Simulation summary

B3LYP-D4/C-PCM gives the second intermediate in the aqueous cleavage of the Si-N bond of SiH(NH2)2-NHSiH3 (a cluster model of hydrogen-rich nitride or polysilazane) by F⁻ (3 further explicit waters, etchant at 1 mol/L, associative path; at this point: adduct) a Si-N distance (bond to the leaving group) of 2.058 Å, a Si-F distance (new bond) of 1.726 Å and an angle between the new bond and the bond to the leaving group of 176 degrees.